{"formula": "ZnY8Te4Se3", "sg": "R-3m", "case": "neutral Te-on-Y antisite defect (TeY) (next to 3 Se and 3 Te), supercell size: 32 atoms, reference: pure elements", "xc": "PET-MAD-S 1.6 (machine-learned potential)", "E_form [eV]": 1.94}
{"formula": "Ga2AlCu2Sc", "sg": "Cccm", "xc": "r²SCAN+SOC", "ΔEf [eV/atom]": -0.35}
{"formula": "Ta5Si3N", "sg": "P63/mcm", "case": "neutral missing Ta atom (VTa) (8-fold site), 36-atom supercell", "xc": "DFT-HSE06", "mean density of states in a window of roughly ±0.4 eV centred on EF [states/eV per atom]": 0.310}
{"formula": "TiFe4Si3", "sg": "P4/mmm", "case": "Sn substitutional on Si (SnSi) (site 1 of 3), site fraction 1/12", "xc": "DFT-r2SCAN", "remark": "doubtful", "ΔE_sub [eV]": 3.11}
{"formula": "NiBa4", "sg": "Fdd2", "case": "neutral O interstitial (O_i), 30-atom supercell", "xc": "DFT-r2SCAN", "displacement d_max of the most displaced host atom [Å]": 0.414}
{"formula": "Ba4La4SbAs3", "sg": "Amm2", "xc": "DFT-r2SCAN", "mean separation ⟨d⟩ between arsenic and its 9 closest neighbors [Å]": 3.417}
{"formula": "VMo11", "sg": "Immm", "case": "(001) surface, 13.2 Å film", "xc": "PET-MAD-S 1.6 (machine-learned potential)", "surface energy σ [J m⁻²]": 2.97}
{"formula": "copper(II) selenate", "sg": "C2/c", "case": "Ta substitutional on Se (TaSe), site fraction 1/6", "xc": "DFT-HSE06", "theoretical E_LUMO − E_HOMO [eV]": 0.102, "total spin moment per cell [μ_B]": 5, "maximum site-projected spin moment [μ_B]": 0.769}